First-principles data

hybrid DFT (HSE06) predicts that interstitial O near the interface of monoclinic HfO2(001) on amorphous SiO2 (5.5 Å into the amorphous SiO2 from interface 1, bonded to 1 O at charge +2, bonded to 2 Si at charge -2) (remark: one site in one model; a metastable level; the defect moves or rebonds away from this site; its depth differs with its charge; this method missed its lab check) has a trap energy above the monoclinic HfO2 valence band, +1/0 transition of 1.68 eV, an energy of the monoclinic HfO2 CBM above the (+1/0) defect transition level of 4.00 eV, a (+1/0) charge transition level above the a-SiO2 VBM of 2.23 eV and an E_c − E(+1/0), amorphous SiO2 of 5.25 eV.